DFT results

According to a search for surface states (r²SCAN), Mg5Zn2O7 (Pmmn) (face: (1 0 7)) has a theoretical energy range of the band gap covered by surface states of 0.43 eV, a theoretical energy by which filled surface states extend into the bandgap of 0.07 eV and a theoretical band gap narrowing due to unoccupied surface states of 0.36 eV.